DFT results

Formula & Space group & Functional & Electronic density of states at the Fermi level N(E_F) [per eV per atom] \\
\hline
Au4Mg2ScY & R-3m, no. 166 & r2SCAN & 0.46 \\
In2Ga5Al & P-1 & r2SCAN & 0.34 \\
RuSrN3 & P2/m, no. 10 & r2SCAN & 0.34 \\
HfTeSe & P3m1, no. 156 & r2SCAN+rVV10 & 0.032 \\
HfSc5P6 & C2/m, no. 12 & r2SCAN & 0.17 \\
RuHo2B6 & Pbam, no. 55 & r2SCAN & 0.085 \\
ZrRhIrIn & F-43m & r2SCAN & 0.69 \\
Ag3SbSe4 & I-42m, no. 121 & r2SCAN+rVV10 & 0.004 \\
CuLaSi2 & Cmcm, no. 63 & r2SCAN & 0.26 \\
ScZrPdIn & P4mm & r2SCAN & 0.70 \\
InPd2Y2 & P4/mbm, no. 127 & r2SCAN & 0.51 \\
HfLa6O12 & R-3, no. 148 & r2SCAN & 0.47 \\
V4Al5 & I4/mmm & r2SCAN & 0.42 \\
IrFe8Nb3 & P3m1, no. 156 & r2SCAN & 1.04 \\
BiCrBO5 & C2/c & r2SCAN+U & 0.17 \\
Ag3Na4Br8 & C2/m, no. 12 & r2SCAN+rVV10 & 0.43 \\